orthorhombic SrBi2Ta2O9 (space group Cmc2_1), point defect Na_Bi by HSE06 (remark: this charge state isn't settled) → shortest Na–O bond length, q = +3 2.25 Å, off-center distance of the Na dopant, charge state +3 1.09 Å, shortest Na–O bond length, q = +1 2.29 Å, off-center distance of the Na dopant, charge state +1 0.77 Å, shortest Na–O bond length, q = -2 2.33 Å, off-center distance of the Na dopant, charge state -2 0.04 Å